DFT results

DFT (r2SCAN) predicts that an In atom (bonded to 6 O; 2.08 Å from the defect) at an O vacancy holding one H (charge +1; as H on metal; the missing O was bonded to 1 In, 1 Ga and 2 Zn; nearest metals Ga at 1.9 Å, Zn at 2.0 Å, In at 2.1 Å, Zn at 2.6 Å and Ga at 3.5 Å) in amorphous InGaZnO4 (cooled at 270 K/ps) (remark: such values missed their lab check, which had only other elements; a learned potential made the glass) has a QCC C_Q for In-115 of 272 MHz and an asymmetry parameter of the nuclear quadrupole interaction of 0.84.